thortveitite-type scandium pyrogermanate (C2/m, no. 12), (1 1 1)-oriented surface
functional: r2SCAN+rVV10
surface energy: 1.3 J/m²

Rb3Po4O12 (Im-3m)
functional: r2SCAN
volume: 16 Å³ per atom

GaMg$_6$Si$_2$ (P$\bar{3}$m1, no. 164), (01$\bar{1}$3)-oriented surface
functional: r2SCAN
surface energy: 0.9 J/m²

GeSi$_7$C$_8$ (P6$_3$mc, no. 186)
functional: HSE06
theoretical band gap with spin-orbit coupling: 3.06 eV
density: 3.62 g/cm³
energy above competing phases: 53 meV/atom